DFT results

formula; space group; case; theory; remark; result
InAlGa2As3Sb; Cm; -; DFT-LDA; doubtful: the gap is so narrow that the bands may be crossed or inverted; calculated smallest direct gap 0.071 eV
ScIn3AlN5; R3m; +1% uniaxial strain along [1-100]; HSE06 hybrid DFT; -; calculated band gap 1.4 eV